DFT results

- reaction Ru(chd)(CO)3* + O* → Ru(CO)3* + cyclo[CH(O)CH2CH2CHCHCH]* on Ru(0001), chd: 1,3-cyclohexadiene: optB88-vdW//rev-vdW-DF2 (remark: the same calculation in rev-vdW-DF2 missed its lab check; only an estimate, as no saddle converged) transition-state energy relative to the separately adsorbed reactants 2.34 eV
- reaction Mo(acac)* + O* → Mo* + CH3C(O)2CHC(CH3)O* on Mo(321), acac: acetylacetonate: optB88-vdW//rev-vdW-DF2 (remark: the same calculation in rev-vdW-DF2 missed its lab check; the barrier may be too low, as DFT didn't follow the whole path) transition-state energy relative to the separately adsorbed reactants 2.68 eV